DFT results

We ran r²SCAN on monoclinic Mg2TiNbN4 (P2/m) and found that its titanium 3d density of states at the Fermi energy per eV per titanium atom is 0.63, its niobium 4d density of states at the Fermi energy per eV per niobium atom is 0.77 and its nitrogen 2p density of states at the Fermi energy per eV per nitrogen atom is 0.12. When tetragonal FeNiGe4 (I4/mcm) is calculated with r²SCAN, the iron 3d density of states at the Fermi energy per eV per iron atom is 0.65, the nickel 3d density of states at the Fermi energy per eV per nickel atom is 0.39, the germanium 4s density of states at the Fermi energy per eV per germanium atom is 0.039 and the germanium 4p density of states at the Fermi energy per eV per germanium atom is 0.18. When rhombohedral Hf3Cu2Zn7 (R-3m) is calculated with r²SCAN, the hafnium 5d density of states at the Fermi energy per eV per hafnium atom is 1.19, the copper 3d density of states at the Fermi energy per eV per copper atom is 0.093 and the zinc 3d density of states at the Fermi energy per eV per zinc atom is 0.016. When tetragonal HfTi2Rh (P4/mmm) is calculated with r²SCAN, the hafnium 5d density of states at the Fermi energy per eV per hafnium atom is 0.53, the titanium 3d density of states at the Fermi energy per eV per titanium atom is 1.31 and the rhodium 4d density of states at the Fermi energy per eV per rhodium atom is 0.66. We ran r²SCAN on monoclinic Hf4Zn2In5 (P2/m) and found that its hafnium 5d density of states at the Fermi energy per eV per hafnium atom is 0.50, its zinc 3d density of states at the Fermi energy per eV per zinc atom is 0.012, its indium 5s density of states at the Fermi energy per eV per indium atom is 0.009 and its indium 5p density of states at the Fermi energy per eV per indium atom is 0.12. When orthorhombic Sc3Ag4Zn4 (Immm) is calculated with r²SCAN, the scandium 3d density of states at the Fermi energy per eV per scandium atom is 1.15, the silver 4d density of states at the Fermi energy per eV per silver atom is 0.056 and the zinc 3d density of states at the Fermi energy per eV per zinc atom is 0.009. When orthorhombic Ti2VSi6 (C222) is calculated with r²SCAN, the titanium 3d density of states at the Fermi energy per eV per titanium atom is 0.62, the vanadium 3d density of states at the Fermi energy per eV per vanadium atom is 0.75 and the silicon 3p density of states at the Fermi energy per eV per silicon atom is 0.094. When orthorhombic CaIrP (Pmc21) is calculated with r²SCAN, the calcium 3d density of states at the Fermi energy per eV per calcium atom is 0.23, the iridium 5d density of states at the Fermi energy per eV per iridium atom is 0.59 and the phosphorus 3p density of states at the Fermi energy per eV per phosphorus atom is 0.48. We ran r²SCAN on cubic NbVMo2 (Fm-3m) and found that its niobium 4d density of states at the Fermi energy per eV per niobium atom is 0.38, its vanadium 3d density of states at the Fermi energy per eV per vanadium atom is 0.62 and its molybdenum 4d density of states at the Fermi energy per eV per molybdenum atom is 0.45. When Y2TaMnSi2 (P-4m2) is calculated with r²SCAN, the yttrium 4d density of states at the Fermi energy per eV per yttrium atom is 0.49, the tantalum 5d density of states at the Fermi energy per eV per tantalum atom is 0.56, the manganese 3d density of states at the Fermi energy per eV per manganese atom is 0.50 and the silicon 3p density of states at the Fermi energy per eV per silicon atom is 0.16. We ran r²SCAN on hexagonal ScPtGe (P63mc) and found that its scandium 3d density of states at the Fermi energy per eV per scandium atom is 0.64, its platinum 5d density of states at the Fermi energy per eV per platinum atom is 0.32, its germanium 4s density of states at the Fermi energy per eV per germanium atom is 0.018 and its germanium 4p density of states at the Fermi energy per eV per germanium atom is 0.45. We ran r²SCAN on tetragonal Ni12GaGe3 (P4/mmm) and found that its nickel 3d density of states at the Fermi energy per eV per nickel atom is 0.70, its gallium 4s density of states at the Fermi energy per eV per gallium atom is 0.013, its gallium 4p density of states at the Fermi energy per eV per gallium atom is 0.048, its germanium 4s density of states at the Fermi energy per eV per germanium atom is 0.003 and its germanium 4p density of states at the Fermi energy per eV per germanium atom is 0.063. When tetragonal AgAu2Te4 (I41/a) is calculated with r²SCAN+rVV10, the silver 4d density of states at the Fermi energy per eV per silver atom is 0.23, the gold 5d density of states at the Fermi energy per eV per gold atom is 0.057, the tellurium 5s density of states at the Fermi energy per eV per tellurium atom is 0.009 and the tellurium 5p density of states at the Fermi energy per eV per tellurium atom is 0.58. When tetragonal Au2ZrGe (P4/mmm) is calculated with r²SCAN, the gold 5d density of states at the Fermi energy per eV per gold atom is 0.11, the zirconium 4d density of states at the Fermi energy per eV per zirconium atom is 0.63, the germanium 4s density of states at the Fermi energy per eV per germanium atom is 0.012 and the germanium 4p density of states at the Fermi energy per eV per germanium atom is 0.14. We ran r²SCAN on rhombohedral MgAu3Zn3 (R-3) and found that its gold 5d density of states at the Fermi energy per eV per gold atom is 0.042 and its zinc 3d density of states at the Fermi energy per eV per zinc atom is 0.004. When monoclinic Sn5As4Se (C2/m) is calculated with r²SCAN, the tin 5s density of states at the Fermi energy per eV per tin atom is 0.19, the tin 5p density of states at the Fermi energy per eV per tin atom is 0.23, the arsenic 4s density of states at the Fermi energy per eV per arsenic atom is 0.029, the arsenic 4p density of states at the Fermi energy per eV per arsenic atom is 0.42 and the selenium 4p density of states at the Fermi energy per eV per selenium atom is 0.34. We ran r²SCAN on monoclinic La3Pt4Ge6 (P21/m) and found that its lanthanum 5d density of states at the Fermi energy per eV per lanthanum atom is 0.44, its lanthanum 4f density of states at the Fermi energy per eV per lanthanum atom is 0.086, its platinum 5d density of states at the Fermi energy per eV per platinum atom is 0.21, its germanium 4s density of states at the Fermi energy per eV per germanium atom is 0.043 and its germanium 4p density of states at the Fermi energy per eV per germanium atom is 0.30. When Sr3Zn2In2 (C2/m) is calculated with r²SCAN, the strontium 4d density of states at the Fermi energy per eV per strontium atom is 0.57, the zinc 3d density of states at the Fermi energy per eV per zinc atom is 0.006, the indium 5s density of states at the Fermi energy per eV per indium atom is 0.023 and the indium 5p density of states at the Fermi energy per eV per indium atom is 0.80. When tetragonal Mg2Rh3In (P4/mmm) is calculated with r²SCAN, the rhodium 4d density of states at the Fermi energy per eV per rhodium atom is 0.51, the indium 5s density of states at the Fermi energy per eV per indium atom is 0.031 and the indium 5p density of states at the Fermi energy per eV per indium atom is 0.21. We ran r²SCAN+rVV10 on monoclinic NbS4I (C2/c) and found that its niobium 4d density of states at the Fermi energy per eV per niobium atom is 0.22, its sulfur 3p density of states at the Fermi energy per eV per sulfur atom is 0.030 and its iodine 5p density of states at the Fermi energy per eV per iodine atom is 0.076. When orthorhombic AgZn2Al (Pmm2) is calculated with r²SCAN, the silver 4d density of states at the Fermi energy per eV per silver atom is 0.052, the zinc 3d density of states at the Fermi energy per eV per zinc atom is 0.009 and the aluminum 3p density of states at the Fermi energy per eV per aluminum atom is 0.27. We ran r²SCAN on tetragonal LaYB12 (P4/mmm) and found that its lanthanum 5d density of states at the Fermi energy per eV per lanthanum atom is 0.29, its lanthanum 4f density of states at the Fermi energy per eV per lanthanum atom is 0.15, its yttrium 4d density of states at the Fermi energy per eV per yttrium atom is 0.34 and its boron 2p density of states at the Fermi energy per eV per boron atom is 0.059. We ran r²SCAN on tetragonal CoPd2Pt5 (I4/mmm) and found that its cobalt 3d density of states at the Fermi energy per eV per cobalt atom is 0.54, its palladium 4d density of states at the Fermi energy per eV per palladium atom is 1.07 and its platinum 5d density of states at the Fermi energy per eV per platinum atom is 1.05. We ran r²SCAN on BaAg3Ga (Imma) and found that its barium 5d density of states at the Fermi energy per eV per barium atom is 0.58, its silver 4d density of states at the Fermi energy per eV per silver atom is 0.045, its gallium 4s density of states at the Fermi energy per eV per gallium atom is 0.057 and its gallium 4p density of states at the Fermi energy per eV per gallium atom is 0.58.